Relaxed structures from a DFT study of P on N's site at the threading edge (a-type) dislocation in GaN (P63mc)

They can include metastable forms and reference structures, such as a clean host or a free molecule. Learned potentials proposed many of the starting structures, and made any amorphous part.

The defect in the dipole's cell (Ga340N339P, charge +2), relaxed in r2SCAN:
680
Lattice="27.1075 0 -0.0001 1.6682 27.6389 -0.0003 0 0 10.3674" pbc="T T T"
Ga 16.013 0.383 0.001
Ga 12.63 0.557 0
Ga 5.898 0.696 -0.001
Ga 9.254 0.706 0
Ga 7.584 3.463 0
Ga 3.347 8.72 -0.001
Ga 19.642 11.181 -0.001
Ga 24.24 13.931 -0.001
Ga 18.18 14.075 0.001
Ga 22.721 16.59 0.006
Ga 19.734 16.763 0.011
Ga 16.785 17.061 0.002
Ga 13.783 17.258 0.001
Ga 24.128 19.416 0.013
Ga 18.466 19.813 0.008
Ga 15.429 19.988 0.005
Ga 12.337 20.118 0.001
Ga 22.754 25.053 0.007
Ga 19.241 25.296 0.006
Ga 26.27 25.263 0
Ga 15.873 25.44 0
Ga 12.54 25.585 -0.001
Ga 21.325 19.307 0.26
P 22.258 21.411 0.483
N 21.159 8.379 1.945
N 24.3 8.399 1.945
N 18.028 8.451 1.946
N 27.418 8.518 1.944
N 14.937 8.607 1.945
N 3.353 8.736 1.938
N 11.925 8.828 1.933
N 6.177 9.146 1.897
N 9.12 9.212 1.889
N 19.647 11.194 1.939
N 22.715 11.153 1.937
N 25.77 11.244 1.937
N 16.618 11.357 1.941
N 1.669 11.456 1.936
N 13.628 11.571 1.938
N 4.6 11.774 1.925
N 10.695 11.847 1.923
N 7.639 11.934 1.921
N 21.193 13.915 1.929
N 24.223 13.961 1.93
N 18.195 14.099 1.94
N 27.212 14.177 1.932
N 15.218 14.33 1.941
N 3.068 14.46 1.931
N 12.238 14.547 1.935
N 6.105 14.634 1.931
N 9.188 14.66 1.932
N 22.701 16.635 1.922
N 19.75 16.791 1.94
N 25.667 16.871 1.922
N 16.803 17.084 1.944
N 1.522 17.168 1.932
N 4.562 17.348 1.935
N 13.797 17.277 1.941
N 7.649 17.422 1.937
N 10.741 17.396 1.939
N 24.006 19.475 1.921
N 26.964 19.86 1.935
N 2.942 20.05 1.939
N 12.351 20.121 1.946
N 6.068 20.153 1.941
N 9.212 20.176 1.944
N 25.015 22.471 1.935
N 20.282 22.628 1.903
N 28.23 22.674 1.945
N 4.369 22.825 1.948
N 19.428 0.163 1.968
N 22.783 0.154 1.967
N 16.022 0.338 1.965
N 26.196 0.315 1.962
N 2.5 0.502 1.962
N 12.635 0.525 1.964
N 5.897 0.675 1.967
N 9.254 0.688 1.968
N 17.802 2.936 1.961
N 21.119 2.877 1.96
N 24.439 2.912 1.96
N 0.709 3.053 1.961
N 14.435 3.096 1.962
N 4.125 3.249 1.966
N 11.033 3.294 1.967
N 7.583 3.459 1.98
N 19.509 5.633 1.955
N 22.764 5.614 1.954
N 16.241 5.729 1.957
N 26.04 5.679 1.956
N 2.26 5.834 1.962
N 12.923 5.904 1.962
N 5.677 6.105 1.976
N 9.511 6.182 1.973
N 18.565 19.799 1.955
N 15.466 19.991 1.95
N 17.279 22.636 1.96
N 14.06 22.802 1.954
N 7.608 22.9 1.95
N 10.837 22.892 1.952
N 22.761 24.991 1.983
N 19.258 25.232 1.973
N 26.265 25.217 1.963
N 2.565 25.411 1.957
N 15.879 25.407 1.962
N 5.921 25.564 1.958
N 9.235 25.621 1.96
N 12.542 25.564 1.961
Ga 23.623 21.273 2.549
Ga 19.452 2.025 2.59
Ga 22.781 2.015 2.589
Ga 16.082 2.179 2.592
Ga 26.156 2.152 2.591
Ga 2.453 2.336 2.594
Ga 12.695 2.364 2.594
Ga 5.882 2.526 2.598
Ga 9.282 2.543 2.598
Ga 21.132 4.723 2.589
Ga 17.855 4.782 2.589
Ga 24.412 4.756 2.589
Ga 0.627 4.884 2.591
Ga 14.542 4.93 2.591
Ga 4.015 5.075 2.599
Ga 11.158 5.126 2.597
Ga 7.565 5.31 2.636
Ga 19.573 7.473 2.59
Ga 22.736 7.453 2.59
Ga 25.896 7.514 2.59
Ga 16.432 7.566 2.591
Ga 1.913 7.652 2.592
Ga 13.339 7.72 2.591
Ga 4.944 7.859 2.593
Ga 10.346 7.922 2.587
Ga 21.17 10.21 2.591
Ga 24.267 10.23 2.59
Ga 18.087 10.286 2.592
Ga 15.053 10.449 2.591
Ga 27.336 10.353 2.59
Ga 3.239 10.575 2.59
Ga 12.065 10.667 2.588
Ga 6.158 10.946 2.593
Ga 9.15 10.997 2.591
Ga 19.648 13.014 2.592
Ga 22.719 12.97 2.59
Ga 25.776 13.069 2.588
Ga 16.639 13.194 2.591
Ga 1.67 13.294 2.586
Ga 13.659 13.416 2.589
Ga 4.632 13.592 2.589
Ga 7.653 13.736 2.591
Ga 10.686 13.659 2.591
Ga 21.186 15.707 2.593
Ga 24.246 15.769 2.589
Ga 18.194 15.926 2.598
Ga 27.234 16.006 2.585
Ga 15.235 16.174 2.591
Ga 3.093 16.289 2.586
Ga 12.236 16.374 2.591
Ga 6.123 16.453 2.589
Ga 9.189 16.48 2.59
Ga 22.536 18.433 2.552
Ga 19.973 18.622 2.552
Ga 25.6 18.675 2.598
Ga 16.931 18.916 2.594
Ga 1.465 19.001 2.583
Ga 13.864 19.108 2.59
Ga 4.534 19.176 2.586
Ga 7.646 19.249 2.587
Ga 10.765 19.225 2.589
Ga 18.804 21.613 2.613
Ga 26.7 21.678 2.598
Ga 15.615 21.823 2.591
Ga 2.793 21.876 2.584
Ga 6.009 21.983 2.585
Ga 9.219 22.008 2.587
Ga 12.421 21.953 2.589
Ga 20.948 24.286 2.607
Ga 24.612 24.276 2.592
Ga 17.507 24.47 2.586
Ga 28.032 24.498 2.584
Ga 14.168 24.636 2.589
Ga 4.282 24.656 2.586
Ga 7.591 24.735 2.587
Ga 10.874 24.728 2.588
Ga 22.773 26.899 2.591
Ga 19.348 27.073 2.593
Ga 26.199 27.056 2.592
Ga 2.506 27.242 2.59
Ga 15.952 27.244 2.591
Ga 5.899 27.403 2.59
Ga 12.58 27.407 2.591
Ga 9.245 27.465 2.591
Ga 7.667 8.427 2.716
N 23.488 21.293 4.448
N 21.132 4.737 4.547
N 17.856 4.798 4.548
N 24.413 4.776 4.547
N 0.627 4.912 4.549
N 14.546 4.952 4.549
N 19.574 7.475 4.538
N 22.736 7.458 4.537
N 25.895 7.518 4.536
N 1.909 7.65 4.532
N 16.436 7.564 4.536
N 13.351 7.711 4.53
N 4.935 7.846 4.524
N 10.368 7.902 4.518
N 7.677 8.146 4.514
N 21.169 10.207 4.533
N 24.272 10.226 4.531
N 18.082 10.277 4.533
N 27.348 10.339 4.53
N 15.046 10.43 4.533
N 3.257 10.556 4.528
N 12.055 10.645 4.527
N 6.179 10.898 4.51
N 9.138 10.953 4.506
N 19.642 13.008 4.53
N 22.72 12.967 4.527
N 25.792 13.054 4.524
N 16.626 13.175 4.532
N 1.691 13.273 4.526
N 13.643 13.39 4.531
N 4.652 13.563 4.521
N 10.672 13.631 4.521
N 7.657 13.711 4.518
N 21.183 15.722 4.525
N 24.262 15.753 4.517
N 18.184 15.913 4.536
N 27.246 15.991 4.522
N 15.223 16.15 4.534
N 3.108 16.267 4.525
N 6.131 16.435 4.525
N 12.224 16.352 4.53
N 9.185 16.462 4.527
N 22.691 18.414 4.471
N 19.812 18.631 4.495
N 25.626 18.683 4.52
N 16.89 18.909 4.537
N 1.475 18.988 4.525
N 13.848 19.095 4.537
N 4.538 19.166 4.53
N 7.645 19.242 4.533
N 10.759 19.215 4.535
N 2.774 21.881 4.542
N 6.003 21.988 4.541
N 9.22 22.012 4.542
N 12.43 21.956 4.546
N 28.019 24.523 4.549
N 4.277 24.677 4.548
N 7.59 24.752 4.549
N 19.45 2.045 4.555
N 22.784 2.038 4.554
N 16.083 2.205 4.553
N 26.158 2.184 4.552
N 2.457 2.373 4.556
N 12.694 2.395 4.558
N 5.887 2.555 4.566
N 9.281 2.568 4.567
N 4.019 5.112 4.561
N 11.158 5.157 4.56
N 7.579 5.33 4.594
N 18.882 21.617 4.566
N 26.644 21.688 4.555
N 15.644 21.824 4.551
N 20.962 24.272 4.566
N 24.585 24.306 4.56
N 17.522 24.487 4.555
N 10.876 24.743 4.55
N 14.175 24.652 4.553
N 22.769 26.915 4.564
N 19.354 27.093 4.556
N 26.197 27.083 4.557
N 2.505 27.276 4.552
N 15.955 27.272 4.556
N 5.901 27.432 4.555
N 12.58 27.431 4.557
N 9.246 27.488 4.556
Ga 24.053 19.586 5.112
Ga 24.857 22.451 5.134
Ga 19.429 0.199 5.186
Ga 22.79 0.19 5.182
Ga 16.018 0.373 5.187
Ga 26.2 0.35 5.182
Ga 2.503 0.536 5.183
Ga 12.632 0.555 5.184
Ga 5.898 0.695 5.183
Ga 9.255 0.705 5.183
Ga 21.12 2.9 5.18
Ga 24.443 2.94 5.18
Ga 17.801 2.962 5.181
Ga 0.709 3.084 5.181
Ga 14.437 3.123 5.181
Ga 4.126 3.28 5.182
Ga 11.034 3.322 5.181
Ga 7.584 3.462 5.184
Ga 19.511 5.643 5.178
Ga 22.763 5.626 5.178
Ga 16.247 5.738 5.177
Ga 26.035 5.692 5.177
Ga 2.252 5.844 5.176
Ga 12.933 5.909 5.173
Ga 5.679 6.113 5.175
Ga 9.503 6.193 5.17
Ga 18.031 8.445 5.181
Ga 21.16 8.377 5.18
Ga 24.298 8.396 5.18
Ga 27.414 8.509 5.181
Ga 14.945 8.593 5.181
Ga 3.346 8.722 5.183
Ga 11.939 8.811 5.18
Ga 6.211 9.104 5.172
Ga 9.099 9.17 5.167
Ga 22.715 11.145 5.182
Ga 19.644 11.184 5.183
Ga 25.778 11.23 5.181
Ga 16.612 11.339 5.182
Ga 1.679 11.439 5.179
Ga 13.624 11.551 5.18
Ga 4.62 11.753 5.178
Ga 10.683 11.826 5.178
Ga 7.644 11.92 5.178
Ga 21.19 13.914 5.187
Ga 24.236 13.942 5.181
Ga 18.183 14.079 5.187
Ga 27.23 14.16 5.177
Ga 15.203 14.305 5.182
Ga 3.09 14.44 5.178
Ga 12.224 14.527 5.181
Ga 6.116 14.622 5.179
Ga 9.185 14.65 5.18
Ga 22.721 16.628 5.178
Ga 19.737 16.787 5.192
Ga 25.68 16.865 5.178
Ga 16.78 17.062 5.19
Ga 1.539 17.151 5.176
Ga 4.572 17.337 5.179
Ga 13.783 17.258 5.185
Ga 7.651 17.415 5.18
Ga 10.734 17.386 5.182
Ga 18.463 19.79 5.207
Ga 26.992 19.858 5.172
Ga 2.949 20.046 5.177
Ga 15.43 19.985 5.189
Ga 12.338 20.117 5.184
Ga 6.069 20.152 5.179
Ga 9.209 20.176 5.181
Ga 17.292 22.661 5.202
Ga 28.204 22.692 5.173
Ga 4.362 22.839 5.178
Ga 14.066 22.812 5.187
Ga 7.606 22.911 5.18
Ga 10.838 22.901 5.182
Ga 22.784 25.046 5.198
Ga 26.263 25.244 5.183
Ga 19.245 25.274 5.196
Ga 2.565 25.442 5.18
Ga 15.876 25.435 5.187
Ga 5.922 25.587 5.181
Ga 9.236 25.639 5.182
Ga 12.541 25.584 5.183
Ga 20.408 22.586 5.32
Ga 21.32 19.28 5.383
N 16.019 0.345 7.147
N 26.193 0.311 7.146
N 2.499 0.502 7.145
N 12.634 0.527 7.148
N 17.801 2.939 7.145
N 21.119 2.879 7.143
N 24.439 2.913 7.144
N 0.707 3.052 7.144
N 14.434 3.099 7.145
N 4.125 3.249 7.15
N 19.509 5.634 7.138
N 22.764 5.616 7.138
N 16.241 5.731 7.141
N 26.039 5.679 7.14
N 2.26 5.833 7.145
N 12.923 5.905 7.145
N 21.159 8.382 7.129
N 24.3 8.401 7.128
N 18.029 8.455 7.13
N 27.418 8.518 7.127
N 14.937 8.609 7.128
N 3.353 8.736 7.122
N 11.925 8.828 7.117
N 6.177 9.146 7.081
N 9.12 9.211 7.072
N 19.649 11.202 7.123
N 22.713 11.159 7.121
N 25.771 11.244 7.12
N 16.619 11.361 7.125
N 1.669 11.456 7.119
N 13.628 11.571 7.122
N 4.6 11.774 7.108
N 10.695 11.846 7.107
N 7.639 11.934 7.104
N 21.195 13.94 7.117
N 24.225 13.961 7.112
N 18.199 14.112 7.124
N 27.213 14.176 7.115
N 15.217 14.329 7.124
N 3.069 14.459 7.115
N 12.238 14.546 7.118
N 6.105 14.633 7.114
N 9.188 14.66 7.115
N 22.717 16.661 7.099
N 19.757 16.855 7.128
N 25.673 16.873 7.109
N 16.792 17.088 7.13
N 1.526 17.171 7.117
N 4.563 17.349 7.118
N 13.792 17.277 7.125
N 7.648 17.422 7.12
N 10.739 17.396 7.122
N 24.097 19.526 7.07
N 18.453 19.818 7.137
N 27.011 19.871 7.111
N 15.424 20 7.13
N 2.956 20.054 7.119
N 12.336 20.123 7.128
N 6.071 20.154 7.124
N 9.209 20.177 7.126
N 24.884 22.449 7.127
N 17.299 22.644 7.144
N 28.21 22.68 7.128
N 4.363 22.827 7.132
N 14.064 22.804 7.139
N 7.606 22.901 7.134
N 10.836 22.893 7.136
N 19.254 25.243 7.149
N 26.252 25.201 7.15
N 2.561 25.409 7.141
N 15.879 25.409 7.146
N 5.919 25.564 7.141
N 9.235 25.622 7.143
N 12.542 25.566 7.144
N 19.427 0.168 7.154
N 22.782 0.157 7.151
N 5.896 0.675 7.151
N 9.254 0.689 7.152
N 11.033 3.295 7.151
N 7.582 3.459 7.164
N 5.677 6.104 7.159
N 9.511 6.182 7.157
N 21.357 19.594 7.181
N 20.526 22.491 7.155
N 22.766 25.006 7.168
Ga 25.661 18.684 7.744
Ga 26.68 21.676 7.744
Ga 19.451 2.028 7.774
Ga 22.781 2.016 7.773
Ga 16.081 2.182 7.775
Ga 26.155 2.15 7.774
Ga 2.452 2.335 7.777
Ga 12.695 2.365 7.778
Ga 5.882 2.526 7.782
Ga 9.282 2.543 7.781
Ga 21.132 4.724 7.773
Ga 17.855 4.784 7.773
Ga 24.412 4.756 7.773
Ga 0.626 4.884 7.775
Ga 14.541 4.932 7.774
Ga 4.015 5.075 7.783
Ga 11.158 5.127 7.78
Ga 7.564 5.31 7.82
Ga 19.573 7.475 7.774
Ga 22.735 7.455 7.773
Ga 25.895 7.515 7.774
Ga 16.432 7.569 7.774
Ga 1.913 7.652 7.776
Ga 13.34 7.722 7.774
Ga 4.944 7.859 7.777
Ga 10.346 7.923 7.771
Ga 21.17 10.214 7.774
Ga 24.266 10.233 7.773
Ga 18.089 10.291 7.775
Ga 27.336 10.352 7.774
Ga 15.055 10.451 7.775
Ga 3.239 10.575 7.773
Ga 12.065 10.667 7.772
Ga 6.158 10.945 7.776
Ga 9.15 10.996 7.774
Ga 19.652 13.026 7.776
Ga 22.717 12.978 7.773
Ga 25.777 13.068 7.771
Ga 16.642 13.2 7.775
Ga 1.671 13.293 7.769
Ga 13.659 13.415 7.772
Ga 4.632 13.591 7.773
Ga 7.653 13.736 7.774
Ga 10.686 13.658 7.774
Ga 21.188 15.747 7.77
Ga 24.25 15.765 7.768
Ga 18.203 15.944 7.773
Ga 27.24 16.003 7.765
Ga 15.231 16.172 7.776
Ga 3.096 16.288 7.769
Ga 12.233 16.373 7.774
Ga 6.124 16.453 7.772
Ga 9.188 16.479 7.773
Ga 22.696 18.433 7.792
Ga 19.838 18.689 7.822
Ga 16.876 18.929 7.781
Ga 1.491 19.003 7.768
Ga 13.842 19.111 7.776
Ga 4.542 19.177 7.769
Ga 7.646 19.25 7.771
Ga 10.758 19.225 7.773
Ga 23.62 21.189 7.791
Ga 18.887 21.633 7.75
Ga 15.631 21.829 7.77
Ga 2.785 21.876 7.762
Ga 6.007 21.984 7.767
Ga 9.218 22.009 7.77
Ga 12.423 21.955 7.771
Ga 20.925 24.258 7.763
Ga 24.579 24.281 7.772
Ga 17.513 24.473 7.77
Ga 28.025 24.501 7.769
Ga 14.169 24.638 7.772
Ga 4.28 24.656 7.769
Ga 7.59 24.736 7.771
Ga 10.873 24.729 7.772
Ga 22.767 26.9 7.774
Ga 26.193 27.049 7.769
Ga 19.344 27.072 7.774
Ga 2.504 27.241 7.772
Ga 15.952 27.246 7.774
Ga 5.898 27.403 7.774
Ga 12.579 27.408 7.775
Ga 9.244 27.465 7.775
Ga 7.667 8.427 7.899
N 19.45 2.05 9.739
N 22.784 2.04 9.738
N 16.079 2.213 9.737
N 26.159 2.186 9.735
N 2.457 2.374 9.739
N 12.692 2.398 9.741
N 21.132 4.739 9.731
N 17.855 4.8 9.731
N 24.413 4.776 9.73
N 0.627 4.912 9.733
N 14.544 4.955 9.733
N 4.02 5.112 9.744
N 11.157 5.158 9.744
N 19.574 7.475 9.721
N 22.736 7.457 9.721
N 25.895 7.517 9.719
N 1.91 7.649 9.715
N 16.436 7.564 9.719
N 13.35 7.712 9.713
N 4.936 7.845 9.708
N 10.367 7.903 9.702
N 7.677 8.146 9.698
N 21.169 10.205 9.716
N 24.272 10.224 9.714
N 18.081 10.275 9.716
N 27.35 10.336 9.713
N 15.045 10.43 9.716
N 3.259 10.553 9.712
N 12.055 10.645 9.711
N 6.18 10.897 9.694
N 9.138 10.953 9.689
N 19.639 13.004 9.712
N 22.722 12.962 9.709
N 25.797 13.047 9.708
N 16.624 13.173 9.715
N 1.696 13.268 9.709
N 13.643 13.39 9.715
N 4.655 13.562 9.704
N 10.672 13.631 9.705
N 7.658 13.71 9.701
N 21.182 15.71 9.699
N 24.271 15.737 9.697
N 18.18 15.905 9.71
N 27.264 15.977 9.703
N 15.223 16.15 9.719
N 3.114 16.265 9.708
N 6.134 16.434 9.709
N 12.225 16.352 9.714
N 9.187 16.462 9.71
N 22.711 18.375 9.713
N 25.681 18.656 9.679
N 16.888 18.912 9.73
N 1.493 18.985 9.712
N 13.846 19.096 9.724
N 4.545 19.165 9.714
N 7.647 19.241 9.717
N 10.759 19.215 9.72
N 23.613 21.259 9.742
N 18.816 21.633 9.712
N 26.68 21.676 9.706
N 15.625 21.826 9.732
N 2.784 21.879 9.721
N 6.006 21.988 9.724
N 9.219 22.012 9.726
N 12.424 21.956 9.728
N 24.583 24.298 9.746
N 20.907 24.365 9.724
N 17.514 24.498 9.744
N 28.02 24.522 9.735
N 4.278 24.678 9.732
N 10.875 24.744 9.734
N 14.171 24.655 9.737
N 7.59 24.753 9.732
N 19.341 27.118 9.74
N 26.196 27.09 9.735
N 2.506 27.277 9.735
N 15.951 27.277 9.74
N 5.901 27.433 9.738
N 12.578 27.433 9.74
N 9.245 27.489 9.74
N 5.887 2.555 9.75
N 9.281 2.568 9.751
N 7.578 5.33 9.778
N 19.809 18.606 9.76
N 22.771 26.921 9.75
Ga 20.382 22.605 10.34
Ga 19.424 0.203 10.365
Ga 22.789 0.193 10.365
Ga 26.202 0.354 10.366
Ga 2.504 0.537 10.366
Ga 21.12 2.901 10.363
Ga 24.443 2.941 10.363
Ga 17.8 2.964 10.364
Ga 0.709 3.085 10.364
Ga 14.434 3.127 10.364
Ga 4.126 3.28 10.366
Ga 11.033 3.323 10.364
Ga 19.511 5.643 10.362
Ga 22.763 5.626 10.362
Ga 16.247 5.739 10.36
Ga 26.035 5.692 10.361
Ga 2.253 5.844 10.36
Ga 12.931 5.91 10.357
Ga 5.679 6.113 10.358
Ga 9.502 6.194 10.353
Ga 18.031 8.444 10.364
Ga 21.159 8.376 10.364
Ga 24.299 8.395 10.363
Ga 27.415 8.507 10.364
Ga 14.945 8.593 10.364
Ga 11.939 8.812 10.364
Ga 6.212 9.103 10.356
Ga 9.099 9.17 10.351
Ga 22.716 11.141 10.365
Ga 25.78 11.225 10.365
Ga 16.611 11.337 10.365
Ga 1.681 11.435 10.363
Ga 13.624 11.551 10.364
Ga 4.621 11.752 10.361
Ga 10.683 11.826 10.362
Ga 7.644 11.92 10.362
Ga 21.189 13.904 10.365
Ga 27.236 14.149 10.362
Ga 15.203 14.305 10.366
Ga 3.092 14.438 10.361
Ga 12.224 14.528 10.365
Ga 6.118 14.621 10.363
Ga 9.185 14.65 10.364
Ga 25.699 16.832 10.361
Ga 1.547 17.146 10.361
Ga 4.576 17.336 10.363
Ga 7.652 17.415 10.364
Ga 10.735 17.386 10.366
Ga 27.017 19.852 10.365
Ga 2.961 20.046 10.365
Ga 6.073 20.153 10.364
Ga 9.21 20.176 10.366
Ga 25.036 22.508 10.366
Ga 17.278 22.661 10.363
Ga 28.232 22.693 10.358
Ga 4.369 22.84 10.362
Ga 14.059 22.814 10.366
Ga 7.608 22.912 10.363
Ga 10.836 22.902 10.365
Ga 2.568 25.445 10.365
Ga 5.923 25.588 10.364
Ga 9.236 25.639 10.365
